monoclinic K3BAsP in #9
functional: HSE06
remark: doubtful: it includes the strain energy of another functional's geometry
enthalpy of mixing ΔH_mix from the C2/c end members K3BP2 and K3BAs2: -0.425 meV/atom